Calculated properties

Within r2SCAN, Ti2Cu2GeSi in Pmn21 is found to have a magnetization M of 0.00 μB/atom.

Within r2SCANh, Sr₃MgBe₅As₆ (strontium magnesium beryllium arsenide) in P31m is found to have a magnetization M of 0.00 μB/atom.